| Formula | Space group | Case | Theory | Distance from Cd to its nearest atom (at the core, charge -1) [Å] | Löwdin charge of Cd (at the core, charge -1) [e] | Distance of its best site from the core's centre (charge -1) [Å] | Excess Voronoi volume of its best site in the clean core (charge -1) [%] |
|---|---|---|---|---|---|---|---|
| InP (indium phosphide) | F-43m, No. 216 | Cd_In substitutional defect at a 30° Shockley partial with P core, Burgers vector 1/6⟨112⟩, line along ⟨110⟩, glide plane (111), core structure: glide set, with its core atoms paired along the line, one defect per 16.7 Å of line | DFT-r2SCAN | 2.56 | 1.27 | 2.0 | 9.8 |